Simulation summary

formula; case; functional; remark; result
wurtzite AlN co-doped with Zn (25% of cation sites) and Ge (25% of cation sites); stress-free, one quasi-random Al24Zn12Ge12N48 cell; LDA; the same calculation in r2SCAN+rVV10 missed its lab check; kt^2 3.0 %
reaction Ni(iPr-amd)* → Ni(CH3CH(CH3)NC(CH3)NC(CH3)CH3)* + H* on Ni-terminated δ-Ni2Si(100) (axes b < a < c); iPr-amd: N,N'-diisopropylacetamidinate; rev-vdW-DF2; -; "dTS(C-H), breaking bond 1.55 angstrom; magnitude of the TS imaginary frequency with the slab atoms held fixed 588 cm-1; q_Bader(ads) at the TS -0.26 e; ZPE correction to Ea,fwd -0.17 eV"
amorphous mixed oxide of indium, gallium and zinc in the atomic proportions 5:1:3; "In atom (neighbours O at 2.10, 2.12, 2.13, 2.13 and 2.17 Å; nearest metal Zn at 2.94 Å; 2.32 Å from the defect) at an O vacancy (charge +2; the missing O was bonded to 2 In, 1 Ga and 1 Zn; nearest metals In at 2.3 Å, In at 2.3 Å, Zn at 2.5 Å, Ga at 2.9 Å and In at 3.3 Å)"; HSE06 on r2SCAN geometries; "such values missed their lab check, which had only other elements; a learned potential made the glass; the structure isn't a minimum in HSE06; includes a lasting rearrangement of the glass"; "quadrupole coupling constant C_Q of ¹¹⁵In 275 MHz; quadrupole asymmetry parameter η 0.32"
Sr-doped m-HfO2 (P21/c, 6.25% cation substitution, charge-compensating vacancies at 3.12% of O sites, dopants sequentially filling neighboring cation planes normal to the polar-phase b axis); stress-free, Hf30Sr2O62 cell; PBEsol; not checked against measurements; average high-frequency dielectric constant ε∞ 4.82